First-principles data

tetragonal CoAu7 (space group I4/mmm) was studied in DFT-PBEsol, where its cell parameter a equals 5.726 angstrom, its lattice parameter c equals 8.001 angstrom, its ρ equals 18.20 g/cm^3 and its mean distance to the closest neighbouring atom equals 2.846 angstrom.

Within DFT-PBEsol, tetragonal YLu5Ru4Ni2 (space group I4/mmm) is found to have an atomic volume of 17.7 Å³/atom.